Calculated properties

1. Mo thermal ALD on Mo(110) (precursor: Mo(C6H5C2H5)2, reactant: HCOOH), doses: 10 Pa for 2 s then 100 Pa for 10 s, with 5 s purges, PhEt: ethylbenzene: a mean-field microkinetic model on r²SCAN+rVV10//rev-vdW-DF2 (worse than guessing on published processes) (remark: this model missed its lab check; the model has no sink for the precursor's carbon, so any that stays limits growth; saturation is unsure, as dense layers rebuild the surface; self-limited growth, with solid MoO2 favoured; may be a numerical spike) net Mo growth per cycle (300 °C) 0.45 atoms/nm²